Calculated properties

r²SCAN run on orthorhombic YWO₄ (space group Cmmm) finished: site magnetic moment (max.) = 0.39 μB, saturation magnetisation μ_0M_s = 0.00 T, energy of the lowest non-ferromagnetic order relative to the ferromagnetic state = -7 meV per magnetic atom
r²SCAN run on Mn4Co8Ga3Si (space group R-3m) finished: density = 8.55 g/cm3, E_hull (compound itself excluded from the hull) = 1 meV per atom, cohesive energy (E_coh) = 4.29 eV atom⁻¹, DOS at the Fermi level = 0.50 per eV per atom
r²SCANh run on monoclinic Sr₄HfSn₅O₁₆ (space group Cm) finished: computed band gap = 3.59 eV
r²SCAN run on half-Heusler GdPdBi, (100) surface finished: surface energy γ = 1.00 J/m^2
r²SCAN, against HSE06's band edges run on rhombohedral La₃SnO₆ (space group R3̄), Niᵢ center finished: donor ionization energy ΔED from the conduction band edge = 1.69 eV, EA − EV = 2.10 eV, depth of the defect's deepest level from the nearer band edge = 1.61 eV
r²SCAN run on tetragonal Zr₆PtGa (space group P4/mmm) finished: density = 8.29 g/cm3, E_hull (compound itself excluded from the hull) = 117 meV per atom, cohesive energy (E_coh) = 5.73 eV atom⁻¹, DOS at the Fermi level = 1.01 per eV per atom
the study of a defect (r²SCAN+rVV10, against HSE06's band edges) run on anorpiment (arsenic(III) sulfide) (space group P1̄), Pd_As center finished: ΔEf of the defect at midgap under optimal growth conditions for its formation = 1.48 eV
r²SCAN run on monoclinic Ni₃SiB (space group C2/m) finished: volume per atom = 9.8 Å3/atom
r²SCAN run on tetragonal Ce₂InGe₂ (space group P4/mbm) finished: formation energy from the elements = -0.79 eV atom⁻¹
HSE06 run on monoclinic CuC₆N₄H₆ (space group P2₁/c) finished: computed Eg^dir = 2.97 eV
r²SCAN run on trigonal Y₃PtAg₂ (space group P3̄m1), (101̄1) surface finished: surface energy γ = 1.09 J/m^2
HSE06 run on orthorhombic Sr₂In₂O₅ (space group Pnma) finished: computed Eg^dir = 2.35 eV